{"compound": "ordered Sn0.5Ge1.5SiN4", "space_group": "Pm", "method": "DFT (PBE)", "a-axis length [Å]": 8.073, "lattice parameter b [Å]": 3.105, "unit-cell parameter c [Å]": 8.156, "density [g cm⁻³]": 4.706, "⟨dNN⟩ [Å]": 1.808, "β angle of the conventional unit cell [°]": 119.4}
{"compound": "TaVN2", "space_group": "P-6", "system": "under an applied pressure of 6 GPa", "method": "DFT (PBE)", "a-axis length [Å]": 5.049, "unit-cell parameter c [Å]": 5.606, "density [g cm⁻³]": 10.46, "⟨dNN⟩ [Å]": 2.007, "shortest center-to-vertex distance in the V coordination polyhedron [Å]": 1.920, "maximum distance from V to its first-shell neighbors [Å]": 2.073}
{"compound": "HfZr2CrF12", "space_group": "R-3m", "method": "DFT (PBEsol)", "a-axis length [Å]": 5.883, "unit-cell parameter c [Å]": 28.64, "density [g cm⁻³]": 3.720, "⟨dNN⟩ [Å]": 2.020, "shortest center-to-vertex distance in the Cr coordination polyhedron [Å]": 2.147, "maximum distance from Cr to its first-shell neighbors [Å]": 2.147}
{"compound": "Zr4Mo5Fe3", "space_group": "C2/m", "system": "-1% [010] uniaxial strain", "method": "DFT (PBE)", "a-axis length [Å]": 9.205, "lattice parameter b [Å]": 5.166, "unit-cell parameter c [Å]": 9.039, "density [g cm⁻³]": 8.321, "⟨dNN⟩ [Å]": 2.724, "shortest center-to-vertex distance in the Fe coordination polyhedron [Å]": 2.552}